First-principles data

(110) SrTiO$_3$/SrHfO$_3$ perovskite SL, alternating 1 and 3 cation planes, zero stress by PBEsol (remark: not checked against measurements) => energy relative to 0.25 perovskite SrTiO3 + 0.75 perovskite SrHfO3 48.0 meV per formula unit